At the r2SCAN meta-GGA level, Ba3FeWMoO9 [P4mm] shows a bulk modulus of 132 GPa.